| compound | system | method | remark | result |
|---|---|---|---|---|
| AlCl₃ adsorbed on the Cu (111) facet | - | rev-vdW-DF2 | this method missed its lab check | Ead (negative = bound) -1.29 eV; E_f [reference phases: Al(s), HCl(g), H₂(g)] -4.29 eV |
| MoOCl₄ adsorbed on the fluorinated α-Al₂O₃(0001) surface with a bridging F density of 15.3 nm⁻² | undissociated, 0.73 molecules/nm² | rev-vdW-DF2//r2SCAN+rVV10 | not checked against measurements | energy of adsorption, negative when adsorption is favorable -0.38 eV |